First-principles data

- HfZrO4 (Pc), Al on Zr's site next to Ti on Hf's site, polar orthorhombic phase, Hf and Zr in alternate (001) planes, charge -2, spin 1/2, about C1 symmetry, nucleus: Zr with 7 O at 2.05 to 2.23 Å, 3.4 Å from the atom with the most spin: PBEsol on HSE06 geometries net spin within the atom's Voronoi cell 0.012 electrons
- zincblende GaP (F-43m), Pt substituting for Ga, charge -2, spin 1/2, about Cs symmetry, nucleus: P with 3 Ga at 2.31 to 2.33 Å and 1 Pt at 2.32 Å, 2.32 Å from the atom with the most spin, mean of 2 alike: HSE net spin within the atom's Voronoi cell 0.047 electrons, s-projected spin magnetization within the atom's PAW sphere 0.002 electrons, site-projected net spin of p character (PAW sphere) 0.017 electrons, d contribution to the site's PAW-sphere spin magnetisation 0.004 electrons
- 4H-SiC, complex formed by a C vacancy and Sc substituting for Si, 4H polytype, charge -2, spin 1/2, on the hexagonal site of C and the quasi-cubic site of Si, about Cs symmetry, nucleus: Si with 4 C at 1.85 to 1.89 Å, 5.25 Å from the atom with the most spin, mean of 2 alike: r2SCAN on HSE06 geometries net spin within the atom's Voronoi cell 0.006 electrons
- diamond (C), complex formed by a substitutional Sn impurity and a substitutional Be impurity, charge -1, spin 1/2, about C3v symmetry, nucleus: Sn with 6 C at 1.93 to 2.46 Å and 1 Be at 1.96 Å, part of the defect, 1.96 Å from the atom with the most spin: HSE net spin within the atom's Voronoi cell 0.210 electrons, s-projected spin magnetization within the atom's PAW sphere 0.130 electrons, site-projected net spin of p character (PAW sphere) 0.203 electrons, f-electron spin density integrated over the atomic PAW sphere 0.002 electrons
- α-quartz SiO2, complex formed by S substituting for O and Hf substituting for Si, charge +3, spin 1/2, about C1 symmetry, nucleus: Si with 3 O at 1.59 Å and 1 S at 2.34 Å, 2.34 Å from the atom with the most spin: r2SCAN on HSE06 geometries net spin within the atom's Voronoi cell -0.003 electrons
- ferroelectric orthorhombic HfO2, complex formed by Zr substituting for Hf and Si substituting for Hf, charge +1, spin 1/2, about C1 symmetry, nucleus: Hf with 7 O at 2.01 to 2.48 Å, 2.48 Å from the atom with the most spin: PBEsol on HSE06 geometries (remark: the electron may be partly the host's own) net spin within the atom's Voronoi cell -0.003 electrons
- rutile (TiO2), Tc substituting for Ti, charge 0, spin 3/2, about D2h symmetry, nucleus: Ti with 6 O at 1.92 to 1.99 Å, 3.57 Å from the atom with the most spin, mean of 4 alike: r2SCAN on HSE06 geometries net spin within the atom's Voronoi cell 0.022 electrons
- monoclinic ZrO2 (P21/c), Cl on O's site next to Mg on Zr's site, charge -2, spin 1/2, on the O site with 3 Zr at a mean 2.09 Å, about C1 symmetry, nucleus: Zr with 7 O at 2.07 to 2.27 Å, 3.18 Å from the atom with the most spin: PBEsol on HSE06 geometries net spin within the atom's Voronoi cell 0.156 electrons
- Si-I, complex formed by a substitutional Se impurity and a substitutional Au impurity, charge +1, spin 1, about C3v symmetry, nucleus: Si with 4 Si at 2.34 to 2.36 Å, 3.86 Å from the atom with the most spin, mean of 6 alike: DD-PBE0 on HSE06 geometries (remark: the ground state is unsure) net spin within the atom's Voronoi cell 0.043 electrons
- zinc-blende GaAs (F-43m), Te on As's site next to a vacancy of Ga, charge 0, spin 1, about C3v symmetry, nucleus: Ga with 4 As at 2.45 to 2.46 Å, 4.82 Å from the atom with the most spin, mean of 6 alike: HSE (remark: the ground state is unsure; probably depends on the cell's size) net spin within the atom's Voronoi cell -0.001 electrons, s-projected spin magnetization within the atom's PAW sphere -0.001 electrons, site-projected net spin of p character (PAW sphere) -0.002 electrons, d contribution to the site's PAW-sphere spin magnetisation 0.001 electrons
- β-Si3N4 (P6_3/m), complex formed by Hf substituting for Si and Ge substituting for Si, charge -1, spin 1/2, about C1 symmetry, nucleus: Si with 4 N at 1.65 to 1.75 Å, 3.06 Å from the atom with the most spin: r2SCAN on HSE06 geometries (remark: this charge is never the stable one) net spin within the atom's Voronoi cell 0.015 electrons
- HfSiO4 (I41/amd), N on O's site next to P on Si's site, charge -1, spin 1/2, about C1 symmetry, nucleus: Si with 4 O at 1.61 to 1.63 Å, 3.65 Å from the atom with the most spin: r2SCAN on HSE06 geometries (remark: this charge is never the stable one) net spin within the atom's Voronoi cell 0.008 electrons
- zincblende Si0.5Ge0.5, Ir substituting for Si, an ordered alloy, charge 0, spin 1/2, about C3v symmetry, nucleus: Si with 4 Ge at 2.40 Å, 7.93 Å from the atom with the most spin, mean of 3 alike: DD-PBE0 on HSE06 geometries net spin within the atom's Voronoi cell 0.009 electrons
- 2H-AlN, Tc substituting for Al, charge +1, spin 1/2, about Cs symmetry, nucleus: Tc with 4 N at 1.90 to 2.07 Å, part of the defect and with the most spin: DD-PBE0 on HSE06 geometries net spin within the atom's Voronoi cell 0.795 electrons
- tetragonal rutile SnO2, complex formed by Zn substituting for Sn and N substituting for O, charge 0, spin 1/2, about C1 symmetry, nucleus: Sn with 5 O at 2.02 to 2.11 Å and 1 N at 2.16 Å, 2.16 Å from the atom with the most spin: DD-PBE0 on HSE06 geometries net spin within the atom's Voronoi cell -0.004 electrons
- hexagonal La2O3 (P-3m1), complex formed by an O vacancy and Hf substituting for La, charge -2, spin 3/2, on the O site with 4 La at a mean 2.39 Å, about C3v symmetry, nucleus: La with 6 O at 2.39 to 2.97 Å, with the most spin, mean of 3 alike: DD-PBE0 on HSE06 geometries (remark: the ground state is unsure) net spin within the atom's Voronoi cell 0.467 electrons